Simulation summary

TASK gives trigonal CsNaCd2As2 [#164] a directional harmonic mean hole mass ⟨1/mh*⟩⁻¹ of 0.156 m_e.
MS-PBEl predicts that tetragonal RbCuS [#139] (I4/mmm starting geometry) has a V/N of 34.8 Å³/atom.
HSE06 predicts that GaSn3C3N [Pm] has a wavenumber of the lowest-lying optical phonon at the Brillouin zone centre (negative if imaginary) of 103.0 cm⁻¹.
SCAN+rVV10 gives orthorhombic Ag2SiSTe2 [#36] (remark: doubtful: it includes the strain energy of another functional's geometry) an enthalpy of formation of -0.14 eV per atom.
optB88-vdW predicts that Sr2CuO2I [R-3m] has an average electron effective mass of 0.56 m_e.
HISS gives Ca3La3AsP2S3 [Cm] a directional harmonic mean hole mass ⟨1/mh*⟩⁻¹ of 0.682 m_e, a VRH shear modulus G of 41.41 GPa, a modulus of elasticity (Hill average) of 102.0 GPa, a highest Gamma-point phonon wavenumber of the calculated cell of 273.3 cm⁻¹, an E_mix (ref. CaLaAsS and CaLaPS, both R3m) of 1.028 meV/atom and a Poisson's ratio νH in the Hill approximation of 0.232.
HSE06 predicts that SrHOI [P63mc] (at 6 GPa) has a computed band gap of 5.12 eV.
vdW-DF3-opt2 predicts that CsYS2 [R-3m] has a computed minimum direct band gap of 2.566 eV.
LDA (VWN)+SOC predicts that trigonal Lu3Zr2N4 [#164] has a near-Fermi-level density of states (DOS, window half-width ≈ 0.2 eV) of 0.388 states/eV per atom.
r²SCAN+D3(BJ) gives monoclinic Sr2SnI6 [#12] (+1.5% isotropic strain within the (001) plane) a lattice parameter along the a axis of 19.75 angstrom, a b of 4.749 angstrom, a lattice parameter c of 8.790 angstrom, a ρ_calc of 4.301 g/cm3, a nearest-neighbor distance averaged over all atoms of 3.241 angstrom and a smallest first-neighbour distance of iodine of 3.198 angstrom.
r²SCAN predicts that orthorhombic Ta3Nb [#63] has an enthalpy of formation of 0.00 eV per atom.
PET-OMat-S (machine-learned potential) gives tetragonal BeNaAgSiSe4 [#82] an enthalpy of formation of -0.60 eV per atom.